DFT results

Q: What does r²SCAN give for orthorhombic Ca2Si (for T = 600 K)?
A: The a-axis κph within one 100 nm crystallite is 1.1 W/m-K, the lattice contribution to the thermal conductivity along b within one grain of size 100 nm is 1.2 W/m-K and the lattice thermal conductivity κL of an individual 100 nm crystallite along the c axis is 1.3 W/m-K.

Q: What does r²SCAN give for D019 MoRh3 in P63/mmc (at 300 K) (remark: metallic, and in good metals electrons carry most of the heat; the lattice part leaves out scattering by electrons, so may be too high)?
A: The κel at 300 K from the Wiedemann–Franz relation is 37 W/m-K, the lattice thermal conductivity κL in the a direction is 15 W/m-K, the lattice thermal conductivity along [010] is 15 W/m-K and the lattice thermal conductivity along the c axis is 25 W/m-K.